[Ziman's formula (on r²SCAN's electron-phonon coupling, with PBEsol's spin-orbit correction)] Hf3Al3C5 (R3m, no. 160), spin-orbit: if heavy: phonon-limited TCR at 300 K (r2SCAN, including any SOC correction) = 0.462 % per K
[HSE06, with r²SCAN's spin-orbit correction] In7Sb3Te6 (C2), wavelength: 850, thickness: 800, diameter: 10, bias: 2.8, gap: HSE06, bands: hse06: calculated photodiode band gap = 0.83 eV
[PBEsol] HfTi2Nb3 (Cmmm, no. 65), (1 0 0)-oriented surface: E_vac − EF = 4.54 eV
[r²SCAN+U] MgAl2GeO6 (R3, no. 146): mean atomic volume = 9.0 Å³ per atom
[r2SCAN] Zr3B3N (P-3m1, no. 164) (remark: the magnetic order is undecided): highest magnetic moment on any atom = 0.11 μ_B, μ_0M_s = 0.05 T, magnitude of the spin polarization at the Fermi level = 16 %
[r2SCAN] PdAuH (P4/mmm, no. 123): bulk elastic modulus = 165 GPa
[r2SCAN] Pt2Ga (Fm-3m, no. 225), (1 1 0)-oriented surface: E_vac − EF = 5.12 eV
[r2SCAN] YThB5 (P21/c, no. 14), (1 1 1)-oriented surface: surface energy = 1.63 J m-2
[r2SCAN] RaPo (P63/mmc), (10-13) surface: surface energy = 0.42 J m-2
[rev-vdW-DF2] TlBaPbBiAsF5 (P3m1, no. 156): volumetric mass density = 6.89 g/cm3, energy relative to competing phases = 38 meV per atom, D(EF) = 0.03 per eV per atom
[B3LYP] MgAu2O4 (I41/a): net spin moment = 0.00 μ_B/atom
[r2SCAN] Mg16Cr3S19 (R3, no. 146) (remark: the magnetic order is undecided): highest magnetic moment on any atom = 3.53 μ_B, μ_0M_s = 0.21 T, min(E_non-FM) − EFM = 0.0 meV per magnetic atom
[r²SCAN+rVV10] Cs2Si2Te2Se3 (P213, no. 198): formation energy from the elements = -0.81 eV/atom
[r2SCAN] ZnB12C2 (Imma): volumetric mass density = 3.36 g/cm3, energy relative to competing phases = 71 meV per atom, cohesive energy per atom = 6.09 eV/atom
[r²SCAN+rVV10] K2InGaSn4 (P212121, no. 19), (0 1 1)-oriented surface: surface energy = 0.65 J m-2
[ensemble Monte Carlo (on r²SCAN's valleys corrected by HSE06)] PbSn3O8 (P2/m), bands: hse06, direction: fastest, kelvin: 300, field: 300, length: 50: electron vd,max = 2.82 10⁷ cm/s, field strength at which the electron drift velocity rises to 90% of its maximum = 180 kV/cm, electron drift velocity at 300 kV/cm = 2.76 10⁷ cm/s, mean electron energy ⟨E⟩ (F = 300 kV/cm) = 0.767 eV, average electron velocity over the first 50 nm at 300 kV/cm = 3.12 10⁷ cm/s, electron mobility parallel to the electric field (Monte Carlo) = 440 cm²/(V s)
[r2SCAN] GaAl4N5 (I-4m2, no. 119), temperature: 300, grain: 20: highest principal lattice thermal conductivity (LTC) at 300 K from an r2SCAN phonon BTE calculation = 152.98 W/m-K, isotropic average of the lattice thermal conductivity tensor at 300 K without isotopic disorder (phonon Boltzmann equation, r2SCAN meta-GGA) = 127.09 W/m-K, Γ_4ph/Γ_total of heat-carrying phonons at 300 K (r2SCAN, BTE) = 2.0 %, κ-weighted median phonon MFP (r2SCAN, BTE, 300 K) = 135.7 nm, lattice contribution to the thermal conductivity along a at 300 K (Boltzmann transport, r2SCAN functional) = 152.98 W/m-K, r2SCAN lattice thermal conductivity κL in the b direction at 300 K from the phonon Boltzmann equation = 152.98 W/m-K
[r²SCAN+rVV10] CaC2-type BaC2, (1 1 0)-oriented surface: surface energy = 0.44 J m-2
[r²SCAN, intrinsic part, bands filled at 300 K] Ta3V3C (Fd-3m, no. 227): collinear spin Hall conductivity from r2SCAN with spins parallel to the spin current = 0 ħ/e S/cm, spin Hall conductivity σSH from the r2SCAN meta-GGA = -376 ħ/e S/cm
[r²SCAN+rVV10] Cs2Hg2ZnTe4 (Ibam): net spin moment = 0.00 μ_B/atom
[r²SCAN+rVV10] RuO2 (I4/m, no. 87): net spin moment = 0.00 μ_B/atom
[r2SCAN] BaWO3F2 (Pm, no. 6): ε∞ = 3.00, frequency of the lowest Γ-point optical mode = 60 cm^-1, highest Γ-point phonon frequency including LO–TO splitting = 970 cm^-1
[HSE06] K8Bi3Ta5O24 (R-3m): mean atomic volume = 15.3 Å³ per atom
[r²SCAN, of the electrons alone, at long wavelengths] Mg2In3AlO8 (C2/m, no. 12): linear birefringence = 0.049, refractive index = 1.945